First-principles data

| Crystal | Symmetry | Case | Theory | Calculated band-gap energy [eV] | expt. |
|---|---|---|---|---|---|
| Ca3MgSe4 | Pm-3m | - | r2SCAN | 1.80 | - |
| CuPt-ordered GaAlAs2(11-20) | - | 10.0 Å thick film | HSE06 | 1.36 | - |
| In2GeSiO7 | Cm | - | GW (G0W0 from PBE) | 4.37 | - |
| cubic silver(I) oxide(111) | - | 11.1 Å thick film | LDA | 0.29 | bulk Ag2O (Pn-3m): band gap 1.2 eV (300 K) |
| wurtzite silicon carbide(11-20) | - | d_slab = 4.6 Å, hydrogen termination | LDA | 3.50 | bulk SiC (2H, P63mc): band gap 3.2 eV |
| WMoO6 | Amm2 | - | HSE06@PBE | 1.81 | - |
| TiPt8 | I4/mmm, No. 139 | - | rev-vdW-DF2 | 0.00 | - |
| brookite titanium dioxide(010) | - | 9.3 Å thick film | LDA | 2.55 | bulk TiO2 (brookite, Pbca): band gap 3.0 eV |